Formula, Symmetry, Case, Functional, Remark, Result
"AbC CbA-derived HfSSe/HfSe₂ bilayer with the upper HfSSe layer translated by 5/12 of the long diagonal, Se-Hf-S from the bottom", -, "sites lettered from the bottom, anions in capitals, strained to a common lattice, AbC AcB is at 1/3", r²SCAN+rVV10, not checked against measurements, energy relative to AbC AcB stacking 7.60 meV per unit cell; interlayer spacing between the facing atomic planes 3.249 Å; electrostatic potential step (vacuum above minus below) 108.4 mV
wurtzite GaN, P63mc, "Si on Ga's site, charge +1", PBEsol (partly with r²SCAN force constants) + T-matrix, not checked against measurements; the defect's scattering is probably a little low; a charged defect's resonance can depend on the cell's size, "lowest resonant phonon-scattering frequency (sharp or broad, from the scattering phase shifts) 7.2 THz"
clean silicon (111) surface with a 2×2 array of adatoms, -, "reaction Si(SiH3)4(g) → Si(SiH3)3* + SiH3* (dissociative adsorption; Si(SiH3)3 goes to the Si adatom and SiH3 to the Si rest atom) at an adatom and the nearest rest atom (bare Si and bare Si), 1.54 nm² cell", r²SCAN+rVV10, -, length of the new Si-Si bond in the product (shorter of two) 2.34 Å; length of the new Si-Si bond in the product (longer of two) 2.35 Å
gas-phase conversion of Hf(CH₃O)I₃ to Hf(CH₃O)₂I₂ via protonolysis by CH₃OH with release of HI, -, -, PBE0-D3(BJ)//ωB97X-D3(BJ), the same calculation in ωB97M-V missed its lab check on transition metals' reaction enthalpies, reaction enthalpy at 298 K -1.3 kJ/mol